Task: estimate the PBEsol + a Boltzmann size-effect model result for beta-LiPb [Pm-3m] ((110) top surface, current along [001], single crystal with fully diffuse surfaces) (remark: not checked against measurements; its bulk resistivity comes from a calculation that missed its lab check; the phonons aren't converged; the lattice has imaginary phonons at 295 K in one or more functionals).
Answer: electrical resistivity at T = 295 K for a square cross-section interconnect line with 5 nm width 20.5 μΩ cm, electrical resistivity at T = 295 K for a square cross-section interconnect line with 10 nm width 16.4 μΩ cm and electrical resistivity at T = 295 K for a square cross-section interconnect line with 20 nm width 14.5 μΩ cm

Q: What does r2SCAN + a Boltzmann size-effect model give for NiAs-type IrSn ((10-10)-oriented single crystal, current in the (10-10) plane at 90° to [-12-10], completely diffuse boundary scattering at the surfaces) (remark: not checked against measurements; its bulk resistivity comes from a calculation that missed its lab check)?
A: The electrical resistivity at T = 295 K for a square cross-section interconnect line with 5 nm width is 54.2 μΩ cm, the electrical resistivity at T = 295 K for a square cross-section interconnect line with 10 nm width is 35.5 μΩ cm and the electrical resistivity at T = 295 K for a square cross-section interconnect line with 20 nm width is 25.6 μΩ cm.

Task: estimate the r2SCAN + a Boltzmann size-effect model result for YNi₄B [No. 191] (J ∥ [0001] on (11-20), single crystal, Fuchs-Sondheimer-type diffuse surfaces with p = 0) (remark: not checked against measurements; its bulk resistivity comes from a calculation that missed its lab check).
Answer: electrical resistivity at T = 295 K for a square cross-section interconnect line with 5 nm width 17.8 μΩ cm, electrical resistivity at T = 295 K for a square cross-section interconnect line with 10 nm width 13.8 μΩ cm and electrical resistivity at T = 295 K for a square cross-section interconnect line with 20 nm width 11.7 μΩ cm

Task: estimate the r2SCAN + a Boltzmann size-effect model result for Li₂RhGa [No. 216] ((001)-oriented single crystal, current in the (001) plane at 90° to [110], completely diffuse boundary scattering at the surfaces) (remark: not checked against measurements; its bulk resistivity comes from a calculation that missed its lab check).
Answer: electrical resistivity at T = 295 K for a square cross-section interconnect line with 5 nm width 25.4 μΩ cm, electrical resistivity at T = 295 K for a square cross-section interconnect line with 10 nm width 16.7 μΩ cm and electrical resistivity at T = 295 K for a square cross-section interconnect line with 20 nm width 12.3 μΩ cm

Q: What does r2SCAN+SOC + a Boltzmann size-effect model give for W₂CoB₂ [No. 71] (single-crystalline, specularity parameter p = 0, average over crystal orientations) (remark: not checked against measurements; its bulk resistivity comes from a calculation that missed its lab check)?
A: The electrical resistivity at T = 295 K for a square cross-section interconnect line with 5 nm width is 44.2 μΩ cm, the electrical resistivity at T = 295 K for a square cross-section interconnect line with 10 nm width is 32.4 μΩ cm, the electrical resistivity at T = 295 K for a square cross-section interconnect line with 20 nm width is 26.6 μΩ cm and the electrical resistivity at T = 295 K for a square cross-section interconnect line with 50 nm width is 23.3 μΩ cm.

Q: What does PBEsol + a Boltzmann size-effect model give for HfRuP [No. 189] ((0001)-oriented single crystal, current in the (0001) plane at 90° to [11-20], completely diffuse boundary scattering at the surfaces) (remark: not checked against measurements; its bulk resistivity comes from a calculation that missed its lab check; the lattice has imaginary phonons at 295 K in one or more functionals; the mean free path is too short for Boltzmann transport to be reliable)?
A: The electrical resistivity at T = 295 K for a square cross-section interconnect line with 5 nm width is 502 μΩ cm, the electrical resistivity at T = 295 K for a square cross-section interconnect line with 10 nm width is 462 μΩ cm and the electrical resistivity at T = 295 K for a square cross-section interconnect line with 20 nm width is 442 μΩ cm.

Q: What does r2SCAN + a Boltzmann size-effect model give for D019 MoRh₃ [No. 194] ((11-20)-oriented single crystal, current in the (11-20) plane at 90° to [0001], completely diffuse boundary scattering at the surfaces) (remark: not checked against measurements; its bulk resistivity comes from a calculation that missed its lab check)?
A: The electrical resistivity at T = 295 K for a square cross-section interconnect line with 5 nm width is 38.1 μΩ cm, the electrical resistivity at T = 295 K for a square cross-section interconnect line with 10 nm width is 29.3 μΩ cm and the electrical resistivity at T = 295 K for a square cross-section interconnect line with 20 nm width is 24.5 μΩ cm.

Q: What does r2SCAN + a Boltzmann size-effect model give for C40 NbSi2 [P6222] ((11-20) top surface, current in that plane and perpendicular to [0001], single crystal with fully diffuse surfaces) (remark: not checked against measurements; its bulk resistivity comes from a calculation that missed its lab check)?
A: The electrical resistivity at T = 295 K for a square cross-section interconnect line with 5 nm width is 78.9 μΩ cm, the electrical resistivity at T = 295 K for a square cross-section interconnect line with 10 nm width is 58.7 μΩ cm and the electrical resistivity at T = 295 K for a square cross-section interconnect line with 20 nm width is 48.7 μΩ cm.

Q: What does r2SCAN + a Boltzmann size-effect model give for B2 LuPd (J ∥ [10-1] on (111), single crystal, Fuchs-Sondheimer-type diffuse surfaces with p = 0) (remark: not checked against measurements; its bulk resistivity comes from a calculation that missed its lab check)?
A: The electrical resistivity at T = 295 K for a square cross-section interconnect line with 5 nm width is 25.2 μΩ cm, the electrical resistivity at T = 295 K for a square cross-section interconnect line with 10 nm width is 16.4 μΩ cm and the electrical resistivity at T = 295 K for a square cross-section interconnect line with 20 nm width is 11.9 μΩ cm.

Task: estimate the RPBE + a Boltzmann size-effect model result for Pt₂CuIn [No. 123] (single-crystalline, specularity parameter p = 0, average over crystal orientations) (remark: not checked against measurements; its bulk resistivity comes from a calculation that missed its lab check).
Answer: electrical resistivity at T = 295 K for a square cross-section interconnect line with 5 nm width 43.1 μΩ cm, electrical resistivity at T = 295 K for a square cross-section interconnect line with 10 nm width 26.3 μΩ cm, electrical resistivity at T = 295 K for a square cross-section interconnect line with 20 nm width 17.7 μΩ cm and electrical resistivity at T = 295 K for a square cross-section interconnect line with 50 nm width 12.6 μΩ cm

Task: estimate the r2SCAN + a Boltzmann size-effect model result for Ti₅Si₃ [No. 193] (J ∥ [0001] on (10-10), single crystal, Fuchs-Sondheimer-type diffuse surfaces with p = 0) (remark: not checked against measurements; its bulk resistivity comes from a calculation that missed its lab check).
Answer: electrical resistivity at T = 295 K for a square cross-section interconnect line with 5 nm width 43.0 μΩ cm, electrical resistivity at T = 295 K for a square cross-section interconnect line with 10 nm width 36.8 μΩ cm and electrical resistivity at T = 295 K for a square cross-section interconnect line with 20 nm width 33.5 μΩ cm

Task: estimate the r2SCAN + a Boltzmann size-effect model result for MgCu4In [F-43m] ((110) top surface, current along [1-10], single crystal with fully diffuse surfaces) (remark: not checked against measurements; its bulk resistivity comes from a calculation that missed its lab check).
Answer: electrical resistivity at T = 295 K for a square cross-section interconnect line with 5 nm width 22.8 μΩ cm, electrical resistivity at T = 295 K for a square cross-section interconnect line with 10 nm width 16.0 μΩ cm and electrical resistivity at T = 295 K for a square cross-section interconnect line with 20 nm width 12.5 μΩ cm

Task: estimate the r2SCAN + a Boltzmann size-effect model result for W5Si3 [I4/mcm] ((111) top surface, current in that plane and perpendicular to [10-1], single crystal with fully diffuse surfaces) (remark: not checked against measurements; its bulk resistivity comes from a calculation that missed its lab check).
Answer: electrical resistivity at T = 295 K for a square cross-section interconnect line with 5 nm width 78.3 μΩ cm, electrical resistivity at T = 295 K for a square cross-section interconnect line with 10 nm width 61.4 μΩ cm and electrical resistivity at T = 295 K for a square cross-section interconnect line with 20 nm width 53.4 μΩ cm

Task: estimate the r2SCAN + a Boltzmann size-effect model result for CaF2-type NiSi₂ (J ∥ [10-1] on (111), single crystal, Fuchs-Sondheimer-type diffuse surfaces with p = 0) (remark: not checked against measurements; its bulk resistivity comes from a calculation that missed its lab check).
Answer: electrical resistivity at T = 295 K for a square cross-section interconnect line with 5 nm width 43.8 μΩ cm, electrical resistivity at T = 295 K for a square cross-section interconnect line with 10 nm width 27.4 μΩ cm and electrical resistivity at T = 295 K for a square cross-section interconnect line with 20 nm width 19.2 μΩ cm

Task: estimate the r2SCAN + a Boltzmann size-effect model result for CaRh₂Ge₂ [No. 139] ((001)-oriented single crystal, current in the (001) plane at 90° to [100], completely diffuse boundary scattering at the surfaces) (remark: not checked against measurements; its bulk resistivity comes from a calculation that missed its lab check).
Answer: electrical resistivity at T = 295 K for a square cross-section interconnect line with 5 nm width 65.0 μΩ cm, electrical resistivity at T = 295 K for a square cross-section interconnect line with 10 nm width 40.6 μΩ cm and electrical resistivity at T = 295 K for a square cross-section interconnect line with 20 nm width 28.3 μΩ cm

Q: What does r2SCAN + a Boltzmann size-effect model give for MgAu₂Ga [No. 194] (J ∥ [-12-10] on (10-11), single crystal, Fuchs-Sondheimer-type diffuse surfaces with p = 0) (remark: not checked against measurements; its bulk resistivity comes from a calculation that missed its lab check)?
A: The electrical resistivity at T = 295 K for a square cross-section interconnect line with 5 nm width is 27.8 μΩ cm, the electrical resistivity at T = 295 K for a square cross-section interconnect line with 10 nm width is 17.0 μΩ cm and the electrical resistivity at T = 295 K for a square cross-section interconnect line with 20 nm width is 11.6 μΩ cm.

Q: What does r2SCAN + a Boltzmann size-effect model give for delta′-Al₃Li [No. 221] ((001)-oriented single crystal, current in the (001) plane at 90° to [100], completely diffuse boundary scattering at the surfaces) (remark: not checked against measurements; its bulk resistivity comes from a calculation that missed its lab check)?
A: The electrical resistivity at T = 295 K for a square cross-section interconnect line with 5 nm width is 21.8 μΩ cm, the electrical resistivity at T = 295 K for a square cross-section interconnect line with 10 nm width is 13.1 μΩ cm and the electrical resistivity at T = 295 K for a square cross-section interconnect line with 20 nm width is 8.65 μΩ cm.

Task: estimate the r2SCAN + a Boltzmann size-effect model result for CaNi2Si2 [I4/mmm] ((101) top surface, current in that plane and perpendicular to [010], single crystal with fully diffuse surfaces) (remark: not checked against measurements; its bulk resistivity comes from a calculation that missed its lab check).
Answer: electrical resistivity at T = 295 K for a square cross-section interconnect line with 5 nm width 32.0 μΩ cm, electrical resistivity at T = 295 K for a square cross-section interconnect line with 10 nm width 21.6 μΩ cm and electrical resistivity at T = 295 K for a square cross-section interconnect line with 20 nm width 16.6 μΩ cm

Task: estimate the r2SCAN + a Boltzmann size-effect model result for NiAs-type CuSn [No. 194] ((11-20)-oriented single crystal, current in the (11-20) plane at 90° to [0001], completely diffuse boundary scattering at the surfaces) (remark: not checked against measurements; its bulk resistivity comes from a calculation that missed its lab check).
Answer: electrical resistivity at T = 295 K for a square cross-section interconnect line with 5 nm width 23.7 μΩ cm, electrical resistivity at T = 295 K for a square cross-section interconnect line with 10 nm width 14.5 μΩ cm and electrical resistivity at T = 295 K for a square cross-section interconnect line with 20 nm width 9.86 μΩ cm

Q: What does r2SCAN + a Boltzmann size-effect model give for NiAs-type PtBi ((10-11)-oriented single crystal, current in the (10-11) plane at 90° to [-12-10], completely diffuse boundary scattering at the surfaces) (remark: not checked against measurements; its bulk resistivity comes from a calculation that missed its lab check)?
A: The electrical resistivity at T = 295 K for a square cross-section interconnect line with 5 nm width is 38.2 μΩ cm, the electrical resistivity at T = 295 K for a square cross-section interconnect line with 10 nm width is 25.1 μΩ cm and the electrical resistivity at T = 295 K for a square cross-section interconnect line with 20 nm width is 18.7 μΩ cm.

Q: What does r2SCAN + a Boltzmann size-effect model give for MnP-type PdSi (J ∥ [010] on (100), single crystal, Fuchs-Sondheimer-type diffuse surfaces with p = 0) (remark: not checked against measurements; its bulk resistivity comes from a calculation that missed its lab check)?
A: The electrical resistivity at T = 295 K for a square cross-section interconnect line with 5 nm width is 48.2 μΩ cm, the electrical resistivity at T = 295 K for a square cross-section interconnect line with 10 nm width is 32.5 μΩ cm and the electrical resistivity at T = 295 K for a square cross-section interconnect line with 20 nm width is 24.4 μΩ cm.

Q: What does r2SCAN + a Boltzmann size-effect model give for YCo₂Si₂ [No. 139] ((111)-oriented single crystal, current in the (111) plane at 90° to [1-10], completely diffuse boundary scattering at the surfaces) (remark: not checked against measurements; its bulk resistivity comes from a calculation that missed its lab check)?
A: The electrical resistivity at T = 295 K for a square cross-section interconnect line with 5 nm width is 25.8 μΩ cm, the electrical resistivity at T = 295 K for a square cross-section interconnect line with 10 nm width is 17.1 μΩ cm and the electrical resistivity at T = 295 K for a square cross-section interconnect line with 20 nm width is 12.7 μΩ cm.

Task: estimate the PBEsol + a Boltzmann size-effect model result for Nb3Be2 [P4/mbm] (averaged over orientations, single crystal with fully diffuse surfaces) (remark: not checked against measurements; its bulk resistivity comes from a calculation that missed its lab check).
Answer: electrical resistivity at T = 295 K for a square cross-section interconnect line with 5 nm width 60.0 μΩ cm, electrical resistivity at T = 295 K for a square cross-section interconnect line with 10 nm width 50.3 μΩ cm, electrical resistivity at T = 295 K for a square cross-section interconnect line with 20 nm width 45.7 μΩ cm and electrical resistivity at T = 295 K for a square cross-section interconnect line with 50 nm width 43.1 μΩ cm

Task: estimate the r2SCAN + a Boltzmann size-effect model result for H-phase Ti₂AlC ((10-10)-oriented single crystal, current in the (10-10) plane at 90° to [-12-10], completely diffuse boundary scattering at the surfaces) (remark: not checked against measurements; its bulk resistivity comes from a calculation that missed its lab check).
Answer: electrical resistivity at T = 295 K for a square cross-section interconnect line with 5 nm width 83.9 μΩ cm, electrical resistivity at T = 295 K for a square cross-section interconnect line with 10 nm width 61.7 μΩ cm and electrical resistivity at T = 295 K for a square cross-section interconnect line with 20 nm width 48.1 μΩ cm